Simulation summary

According to ωB97X-D3(BJ), gaseous CHF2CH2 (name: 2,2-difluoroethyl radical) has a Hirshfeld fragment charge q(CH₂) of 0.05 e, a Hirshfeld fragment charge q(CH) of 0.16 e, a lowest Hirshfeld partial charge on any F atom of -0.11 e, a Hirshfeld charge of the most positive fluorine atom of -0.10 e, a Hirshfeld spin on the CH₂ unit of 0.85 and a Hirshfeld spin on the CH unit of 0.08.

At the ωB97X-D3(BJ) level, gaseous CH2=C=O (name: ketene) shows a Hirshfeld fragment charge q(CH₂) of -0.04 e, a charge from Hirshfeld population analysis on the C atom with no H attached of 0.19 e and a Hirshfeld atomic charge of O of -0.16 e.